{"formula": "Nb4NiInC2", "sg": "P-6m2", "case": "neutral O interstitial, 32-atom cell", "xc": "DFT (LDA)", "density of states within about 0.4 eV of the Fermi level [states/eV per atom]": 0.528}
{"formula": "MgIn2Bi", "sg": "P4/mmm", "case": "Tl at the In position, 1/16 substitution", "xc": "DFT-HSE06", "remark": "doubtful", "substitution energy [eV]": -0.01}
{"formula": "W2Si3C5", "sg": "Imm2", "xc": "OFR2", "density of states within about 0.4 eV of the Fermi level [states/eV per atom]": 0.342}
{"formula": "TiNiSi-type LaPdSn(001) slab", "case": "4.0 Å slab", "xc": "DFT-r2SCAN", "density of states within about 0.2 eV of the Fermi level [states/eV per atom]": 0.736}
{"formula": "aluminum niobate(001) slab", "sg": "P2/c", "case": "4.9 Å slab", "xc": "DFT-r2SCAN", "calculated smallest direct gap [eV]": 2.994}
{"formula": "Pd2In(001) slab", "sg": "Pnma", "case": "4.1 Å slab", "xc": "DFT-HSE06", "work function [eV]": 4.43}
{"formula": "ZrTaNi4", "sg": "F-43m", "xc": "WC", "remark": "doubtful: it includes the strain energy of another functional's geometry", "formation energy [eV per atom]": -0.32}
{"formula": "GdCo2B2C(100) slab", "sg": "I4/mmm", "case": "7.0 Å slab", "xc": "DFT-PBEsol", "surface energy [J/m²]": 2.46}
{"formula": "PdSn4", "sg": "C2/m", "xc": "optB88-vdW", "density of states within about 0.4 eV of the Fermi level [states/eV per atom]": 0.447}
{"formula": "SrPt4P6", "sg": "C2/c", "case": "Si at the P position (site 3 of 3), 1/24 substitution", "xc": "DFT-r2SCAN", "calculated widest gap near the Fermi level [eV]": 0.375, "calculated gap between filled and empty levels [eV]": 0.000}
{"formula": "CuAl4(10-11) slab", "sg": "R-3m", "case": "12.1 Å slab", "xc": "MS-PBEl", "density of states within about 0.2 eV of the Fermi level [states/eV per atom]": 0.335}
{"formula": "LuPd2Si2", "sg": "I4/mmm", "xc": "DFT-r2SCAN", "density of states within about 0.4 eV of the Fermi level [states/eV per atom]": 0.451}